{"formula": "interstitial Cl in non-crystalline In-Zn oxide of metal ratio In:Zn = 1:2", "case": "at a site where it rests at charge -1 as a chloride ion, with Cl bonded to In at 2.64 Å, Zn at 2.82 Å, In at 2.89 Å, Fermi level at the conduction band minimum, against ½Cl2", "xc": "HISS", "remark": "a learned potential made the glass; not checked against measurements; one site in one model", "formation energy (charge -1) [eV]": -1.21}
{"formula": "amorphous Ga2O3", "case": "O atom (bonded to 3 Ga; 3.86 Å from the defect) at an O vacancy holding one H (charge +1; as H on metal; the missing O was bonded to 3 Ga; nearest metals Ga at 1.8 Å, Ga at 2.0 Å, Ga at 2.3 Å, Ga at 3.1 Å and Ga at 3.2 Å)", "xc": "r²SCAN", "remark": "such values missed their lab check; a learned potential made the glass", "quadrupole coupling C_Q of ¹⁷O [MHz]": 5.00, "field-gradient asymmetry η": 0.38}
{"formula": "Ni2CaP2", "sg": "#139", "case": "J ∥ [010] on (100), single crystal, Fuchs-Sondheimer-type diffuse surfaces with p = 0", "xc": "r2SCAN + a Boltzmann size-effect model", "remark": "not checked against measurements; its bulk resistivity comes from a calculation that missed its lab check", "thin-film resistivity at 295 K (5 nm thick) [μΩ cm]": 29.7, "thin-film resistivity at 295 K (10 nm thick) [μΩ cm]": 23.8, "thin-film resistivity at 295 K (20 nm thick) [μΩ cm]": 20.7}
{"formula": "the gas-phase ion-pair formation e⁻ + Ru(CNMe) → Ru⁺ + CNMe⁻ (as loosely held pieces) + e⁻", "case": "CNMe: methyl isocyanide", "xc": "CCSD(T)//ωB97X-D3(BJ)", "remark": "not checked against measurements; some of this molecule's thresholds have a large triples correction; an atom's spin-orbit lowering may be too small", "thermochemical threshold energy at 0 K [eV]": 9.14}
{"formula": "α-gallium nitride", "case": "iron–vacancy complex (Fe_{Ga}–V_{Ga}), charge -3, spin 5/2, about C1 symmetry, nucleus: N with 3 Ga at 1.91 to 1.94 Å and 1 Fe at 2.03 Å, 2.03 Å from the atom with the most spin", "xc": "HSE06", "net p spin on the atom (in its PAW sphere) [electrons]": 0.076}
{"formula": "(100) HfF4 surface", "case": "reaction Hf(CH3COO)2* + 2 F* → Hf vacancy + HfF2(CH3COO)2(g) at a top Hf atom (originally bonded to 6 F), A = 1.52 nm² per surface cell", "xc": "HSE06-D3(BJ)//r2SCAN+rVV10", "remark": "not checked against measurements", "desorption energy of the etch product [eV]": 4.61}
{"formula": "amorphous InGaZnO_x (In/Ga/Zn molar ratio 1/2/1)", "case": "Ga atom (with a share of the trapped electrons; neighbours O at 1.92, 1.93 and 1.96 Å; nearest metal Ga at 2.58 Å; 1.51 Å from the defect) at an O vacancy (charge 0; the missing O was bonded to 2 Ga and 1 Zn; nearest metals Ga at 1.5 Å, Ga at 1.6 Å, Zn at 2.1 Å, Zn at 3.4 Å and Ga at 3.5 Å)", "xc": "HSE06 ΔSCF on r2SCAN geometries", "remark": "not checked against measurements; a learned potential made the glass", "core-level Ga 2p binding-energy shift (relative to its element's mean in the defect-free film) [eV]": 0.00}
{"formula": "a-InGaZnO4 (cooling rate 3 K/ps)", "case": "Ga atom (with a share of the trapped electrons; neighbours O at 1.86, 1.92 and 1.99 Å; nearest metal In at 2.73 Å; 1.74 Å from the defect) at an O vacancy holding one H (charge -1; as H on metal; the missing O was bonded to 2 In and 1 Ga; nearest metals Ga at 1.7 Å, In at 1.8 Å, In at 2.2 Å, Ga at 3.3 Å and Zn at 3.5 Å)", "xc": "r²SCAN", "remark": "a learned potential made the glass; it may ionize in a larger cell; metals trap two of the electrons, and in HSE06 such forms are almost never as stable as charge +1", "gain of s electrons in the atom's sphere (relative to the same atom without the defect)": 0.13}